{"formula": "zircon-type lutetium orthophosphate", "sg": "I4₁/amd, No. 141", "case": "neutral vacancy on the lutetium sublattice, 36-atom cell", "xc": "DFT (PBEsol)", "mean outward relaxation of the nearest neighbours around the defect [angstrom]": 0.072, "maximum change in position of a host atom [angstrom]": 0.092}
{"formula": "ZrWAlC", "sg": "P6̄m2, No. 187", "case": "neutral vacancy on the zirconium sublattice, 32-atom cell", "xc": "DFT (PBEsol)", "mean outward relaxation of the nearest neighbours around the defect [angstrom]": -0.018, "maximum change in position of a host atom [angstrom]": 0.097}